PBE run on Ga4NP3 (P-4m2), +4.5% shear strain between [100] and [001] finished: m_h* (harmonic average over directions) = 0.180 m_0, strain energy E_s = 8.059 meV per atom, shear stress component = 3.134 GPa
PET-OMAD-S (machine-learned potential) run on ZrTi2N3 (P2/m), -1.2% uniaxial strain along [010] finished: strain energy E_s = 1.423 meV per atom, uniaxial normal stress (compression negative) = -3.834 GPa
PBE run on Cd3CSe (Pmmm), on the lattice of Cd3CTe finished: mean nearest-neighbour (NN) spacing = 2.465 Å, ⟨d⟩ from the Se site to its 4 NNs = 2.869 Å
PBE run on magnesium cadmium telluride MgCdTe2 (R3m), -3% biaxial strain in the (0001) plane finished: m_h* (harmonic average over directions) = 0.268 m_0